At the PET-OMat-S (machine-learned potential) level, Li₂VSbO₆ (space group #83) shows an average volume per atom of 10.7 Å³ per atom.

According to PBE, rhombohedral KNbO₃ (biaxially strained by +0.8% in the (0001) plane) has a relative change in the (0001) interplanar spacing of -0.346 %.

At the PBE level, Co₂Ni₂BiAs₃ (space group #25) (20 GPa) shows a calculated E_gap of 0.00 eV.

At the PBEsol level, TaW₃C₂ (space group #194) shows an average volume per atom of 12.8 Å³ per atom.

At the MACE-MPA-0 (machine-learned potential) level, SnGe₂SeTe₂ (space group #44) (remark: without LO-TO splitting) shows a highest phonon wavenumber at q = 0 (without LO–TO splitting) of 172 cm⁻¹.

According to PBEsol, Na₂O (space group #224) (in the Ag₂O lattice) has a calculated E_gap of 0.79 eV.

According to PBEsol, TiTaN₂ (space group #164) has an average volume per atom of 10.2 Å³ per atom.

At the r2SCAN level, YScAl4N6 (space group Cm) shows a calculated E_gap of 2.95 eV.

At the LDA level, Co₂NiAg (space group #25) shows a net magnetization of 0.96 μB/atom.

According to PBE, WMoSiN (space group #25) has a formation energy from the elements of -0.11 eV/atom.

At the optB86b-vdW level, Nb₂CSi (space group #166) (10 GPa) shows a density of states N(E) averaged over approximately E_F ± 0.2 eV of 0.657 states/eV per atom and a mean carrier speed at the Fermi energy of 4.698 10⁵ m/s.

According to PBE, In₄GaAlP₆ (space group #8) has a directionally averaged hole effective mass (harmonic mean) of 0.187 m0.

According to PBEsol, TaVSe₅ (space group #107) (2 GPa) has a volume change of -4.276 %.

According to TPSS, a 2D slab of GaSbSeTe₂ has a calculated minimum direct band gap of 0.867 eV.

At the PBE+D3(BJ) level, MgSiN2 (space group R-3m) shows a formation energy from the elements of -1.07 eV/atom.

At the PBE level, Ta₃NbCr₂N₆ (space group #6) (FM ordering) shows an average volume per atom of 10.8 Å³ per atom.